{"compound": "free-standing (001) nanosheet of β-Ga2O3 (C2/m) containing 6 layers of cations", "system": "indexed on a 12.2 × 3.0 × 5.8 Å cell, 2×1 cell, with 5 H2O taken up on each face per 37 Å² cell", "method": "r2SCAN+rVV10", "remark": "not checked against measurements", "energy relative to the bulk β (C2/m) phase and free H2O at 0 K [meV per cation]": -215.0}